Computed values

- Ca3Pt3Ni2PdGe6 (F222, #22): HSE06 hybrid DFT theoretical bandgap energy 0.00 eV